DFT results

Task: estimate the transition-state theory on optB88-vdW//r²SCAN+rVV10 result for the reaction O-H* + Ru(EtCp)2 → O-Ru(EtCp)* + EtCpH (Ru(EtCp)2 = bis(ethylcyclopentadienyl)ruthenium) at a full inhibitor layer of (diethylamino)trimethylsilane (bound by SiMe3(NEt2) + H* → SiC3H9* + C4H11N; 2.8 per nm²), less one molecule per cell, on amorphous SiO₂ surface bearing 4.1 OH groups per nm² (1.45 nm² cell, gas at 10 Pa) (remark: not checked against measurements; one patch of a glass that a learned potential made; the slab has a lower form; with estimated vibrations).
Answer: Arrhenius activation energy at 250 °C, relative to the adsorbed state 2.27 eV, base-10 logarithm of the unimolecular rate constant from the adsorbed state in s⁻¹ at 250 °C -10.8, log10 of the reverse rate constant in s⁻¹ at 250 °C 5.4, activation energy from the local Arrhenius slope for gaseous product desorption at 250 °C 1.15 eV, log10(k_des/s⁻¹) of the gaseous product at 250 °C 6.7 and log10 of the reaction probability per impingement at T = 250 °C -19.6